## GdCuO2 (P63/mmc), -2% biaxial strain in the (0001) plane
HSE06 results
calculated band-gap energy: 3.87 eV